Calculated properties

formula  space group  case  method  remark  result  experimental value
sphalerite (zinc sulfide)  -  -0.8% biaxial strain in the (110) plane  DFT (r2SCAN)  -  energy relative to the unstrained cell 1.167 meV/atom; mean in-plane stress, positive in tension -1.202 GPa  -
Rb$_2$H$_2$SSe  #6  -  rMGGAC  -  mean electron effective mass 0.45 electron masses  -
cadmium mercury sulfide Cd$_3$Hg$_2$S$_5$  #160  -  SevenNet-l3i5+D3(BJ) (machine-learned potential)  without LO-TO splitting  highest zone-center phonon frequency 291 cm⁻¹  -
Ba2P  I4/mmm  -  DFT (r2SCAN)  -  elastic constant C33 79.89 GPa; elastic constant C44 11.71 GPa; Poisson's ratio (Hill average) 0.258; longitudinal speed of sound in a polycrystal 3.286 km/s; transverse speed of sound in a polycrystal 1.876 km/s; elastic Debye temperature 188.2 K  -
lithium magnesium zinc arsenide Li$_2$MgZnAs$_2$  #115  -  GAM  -  formation energy -0.20 eV per atom  -
CdHg$_4$SeTe$_4$  #160  +1.5% biaxial strain in the (11-20) plane  hybrid DFT (HSE06)  -  volume 34.7 Å³ per atom  -
NaSnH  P21/m  -  DFT (r2SCAN)  doubtful: the gap is so narrow that the bands may be crossed or inverted  computed band gap 0.14 eV  -
K$_3$Al$_2$GaSb$_3$H$_3$  #8  -  r²SCAN+D4  doubtful: it includes the strain energy of another functional's geometry  energy of mixing from KAlSbH and KGaSbH in the R3m structure 1.700 meV/atom  -
magnesium selenide MgSe$_2$  #12  -  MS0  -  volume 24.8 Å³ per atom  -
titanium niobium carbide TiNb$_2$C$_2$  #71  -  DFT-LDA  -  volume 12.4 Å³ per atom  -
AgAu$_2$Al intermetallic  #8  on the lattice of MgAu2Al  vdW-DF3-opt1  -  density of states within about 0.2 eV of the Fermi level 0.307 states/eV per atom; mean Fermi velocity 9.717 10⁵ m/s  -
YHfAu$_4$ intermetallic  #123  -  PET-OMAD-S (machine-learned potential)  -  volume 19.0 Å³ per atom  -
B3 beryllium sulfide  -  +1% uniaxial strain along [001]  M06-SX  -  computed band gap 4.19 eV  unstrained BeS (F-43m): band gap = 5.5 eV
Mn2AlB2 MAB phase  Cmmm  -  DFT (PBEsol)  -  net magnetic moment 0.14 μB per atom  -
LaNiGa$_3$ intermetallic  #119  -  rMS-RPBEl  -  formation energy -0.59 eV per atom  -
CoZn2  P-3m1  -  hybrid DFT (HSE06)  -  density of states within about 0.2 eV of the Fermi level 0.232 states/eV per atom; spin polarisation near the Fermi level -9.21 %; largest spin moment on one atom 1.932 μB  -
InSeH  #1  -  LDA+SOC  -  computed band gap 1.04 eV  -
Rb$_3$SeF  #221  -  DFT (PBEsol)  -  computed smallest direct gap 1.965 eV  -
CsMgAuTe2  Cmme  -  DFT (r2SCAN)  -  mean electron effective mass 0.40 electron masses  -
Zr$_2$GaBi$_3$ intermetallic  #115  -  DFT (r2SCAN)  without LO-TO splitting  highest zone-center phonon frequency 172 cm⁻¹  -
BAl$_3$P$_3$Sb  #38  -  SOGGA  -  mean electron effective mass 0.32 electron masses  -
PdSn intermetallic  #194  on the lattice of AuSn  DFT (r2SCAN)  -  mean distance to the nearest neighbour 2.838 Å; mean distance from the Pd site to its 8 nearest neighbours 2.858 Å  -
silver mercury indium sulfide AgHg$_2$InS$_4$  #121  -  hybrid DFT (HSE06)  -  computed smallest direct gap 0.901 eV; hole mass (harmonic mean over directions) 0.270 m_e  -
aluminum vanadate  #12  -  DFT (PBEsol)  -  elastic Debye temperature 716.5 K  -
Cs2AuScH6  Cm  -  hybrid DFT (HSE06)  -  transverse speed of sound in a polycrystal 1.050 km/s; elastic Debye temperature 123.9 K  -
Nb$_3$Mo intermetallic  #225  -  hybrid DFT (HSE06)  -  computed band gap 0.00 eV  -
BaB2SnO6  R-3  -  mTASK  -  computed smallest direct gap 6.196 eV  -
RuCo$_4$Al$_5$ intermetallic  #123  -  optB88-vdW  -  density of states within about 0.2 eV of the Fermi level 0.374 states/eV per atom  -
MgAl2O4 spinel  Fd-3m  -  DFT (r2SCAN)  -  static dielectric constant 7.9  static permittivity = 8.4 (spinel)
Th$_2$N$_2$Se  #164  +2% uniaxial strain along [1-100]  DFT (r2SCAN)  -  mean transverse strain -0.611 %  -
Ta$_4$WRe intermetallic  #123  -  DFT (PBEsol)  -  density of states within about 0.2 eV of the Fermi level 0.654 states/eV per atom; shear modulus (Hill average) 101.7 GPa; Young's modulus (Hill average) 269.1 GPa; elastic constant C11 409.5 GPa; elastic constant C12 188.7 GPa; elastic constant C13 175.6 GPa  -
Ba2Ag2SO3  Fmmm  -  HSEsol  -  volume 18.6 Å³ per atom  -